Calculated properties

Within DFT-r2SCAN, Y2AsSe (#166) (spin-orbit: if heavy) is found to have a r2SCAN resistivity of a square wire of width 8 nm at 300 K, including any spin-orbit correction of 39.2 μΩ·cm.

Within DFT-r2SCAN, Cr3Si4 (#139) is found to have a r2SCAN resistivity of a square wire of width 8 nm at 300 K, including any spin-orbit correction of 46.4 μΩ·cm, a r2SCAN Drude scattering time τ of electrons at 300 K, including any SOC correction of 28.9 fs, a ρph(77 K) from Ziman's formula (r2SCAN, with any SOC correction) of 1.83 μΩ·cm, an unscreened free-carrier plasma energy (r2SCAN meta-GGA, any SOC correction included) of 2.33 eV, a temperature coefficient of the phonon-limited resistivity at 300 K (r2SCAN, with any spin-orbit correction) of 0.440 % per K and an electrical resistivity anisotropy ratio (max/min) of 2.69.

Within DFT-r2SCAN, V2MoC3 (#187) (spin-orbit: if heavy) is found to have a r2SCAN resistivity of a square wire of width 8 nm at 300 K, including any spin-orbit correction of 48.3 μΩ·cm.

Within DFT-r2SCAN, Ni5PdS4 (#5) (spin-orbit: if heavy) is found to have a r2SCAN resistivity of a square wire of width 8 nm at 300 K, including any spin-orbit correction of 59.2 μΩ·cm.

YCo2Si2 (#139) (spin-orbit: if heavy) was studied in DFT-r2SCAN, where its r2SCAN resistivity of a square wire of width 8 nm at 300 K, including any spin-orbit correction equals 17.4 μΩ·cm.

Within DFT-r2SCAN, GaZr4N3 (#194) is found to have a r2SCAN resistivity of a square wire of width 8 nm at 300 K, including any spin-orbit correction of 67.8 μΩ·cm, a r2SCAN Drude scattering time τ of electrons at 300 K, including any SOC correction of 12.0 fs, a ρph(77 K) from Ziman's formula (r2SCAN, with any SOC correction) of 4.98 μΩ·cm, an unscreened free-carrier plasma energy (r2SCAN meta-GGA, any SOC correction included) of 2.90 eV, a temperature coefficient of the phonon-limited resistivity at 300 K (r2SCAN, with any spin-orbit correction) of 0.426 % per K and a resistivity along the most resistive direction divided by that along the least resistive (r²SCAN, any spin-orbit correction included) of 1.03.

Ni3ZnGe2 (#191) (spin-orbit: if heavy) was studied in DFT-r2SCAN, where its r2SCAN resistivity of a square wire of width 8 nm at 300 K, including any spin-orbit correction equals 9.7 μΩ·cm.

Within DFT-r2SCAN, TiP (P63/mmc) (spin-orbit: if heavy) is found to have a r2SCAN resistivity of a square wire of width 8 nm at 300 K, including any spin-orbit correction of 43.5 μΩ·cm.

Within DFT-r2SCAN, Sc3SiS2 (#71) (spin-orbit: if heavy) is found to have a r2SCAN resistivity of a square wire of width 8 nm at 300 K, including any spin-orbit correction of 28.2 μΩ·cm.

NiAlSi (#216) (spin-orbit: if heavy) was studied in DFT-r2SCAN, where its r2SCAN resistivity of a square wire of width 8 nm at 300 K, including any spin-orbit correction equals 15.6 μΩ·cm and its electronic contribution to the thermal conductivity at 300 K equals 108 W/mK.

Ca2NiCuH6 (#225) (spin-orbit: if heavy) was studied in DFT-r2SCAN, where its r2SCAN resistivity of a square wire of width 8 nm at 300 K, including any spin-orbit correction equals 14.5 μΩ·cm.

Zr5Al2SiN (C2/m) (spin-orbit: if heavy) was studied in DFT-r2SCAN, where its r2SCAN resistivity of a square wire of width 8 nm at 300 K, including any spin-orbit correction equals 110.0 μΩ·cm.

Within DFT-r2SCAN, Sc5GaS4 (#87) is found to have a r2SCAN resistivity of a square wire of width 8 nm at 300 K, including any spin-orbit correction of 37.3 μΩ·cm, a r2SCAN Drude scattering time τ of electrons at 300 K, including any SOC correction of 12.6 fs, a phonon-limited electrical resistivity at 77 K from the Ziman formula of 2.71 μΩ·cm, an unscreened free-carrier plasma energy (r2SCAN meta-GGA, any SOC correction included) of 3.84 eV, a temperature coefficient of the phonon-limited resistivity at 300 K (r2SCAN, with any spin-orbit correction) of 0.388 % per K and a resistivity along the most resistive direction divided by that along the least resistive (r²SCAN, any spin-orbit correction included) of 1.18.

ScMg7N2 (#164) (spin-orbit: if heavy) was studied in DFT-r2SCAN, where its r2SCAN resistivity of a square wire of width 8 nm at 300 K, including any spin-orbit correction equals 18.4 μΩ·cm and its weight resistivity due to phonon scattering (T = 300 K) equals 29.3 μΩ cm g/cm³.

As measured, Ag (Fm-3m) has a plasma energy of 9.2 eV (Drude fit with constant interband permittivity). 2H-Ag was studied in DFT-r2SCAN, where its r2SCAN resistivity of a square wire of width 8 nm at 300 K, including any spin-orbit correction equals 9.5 μΩ·cm, its Drude scattering time τ at 300 K equals 29.3 fs, its ρph(77 K) from Ziman's formula (r2SCAN, with any SOC correction) equals 0.38 μΩ·cm, its intraband plasma energy at the r2SCAN level equals 9.25 eV, its temperature coefficient of the phonon-limited resistivity at 300 K (r2SCAN, with any spin-orbit correction) equals 0.347 % per K and its resistivity along the most resistive direction divided by that along the least resistive (r²SCAN, any spin-orbit correction included) equals 1.01.

Within DFT-r2SCAN, YPd5Zn2 (#139) (spin-orbit: if heavy) is found to have a r2SCAN resistivity of a square wire of width 8 nm at 300 K, including any spin-orbit correction of 28.8 μΩ·cm.